First-principles data

When V7WMo4Pd4 [I4mm] is calculated with HSE06, the mixing enthalpy with respect to P4/nmm V2MoPd and P4/nmm W2MoPd is -34.67 meV atom⁻¹.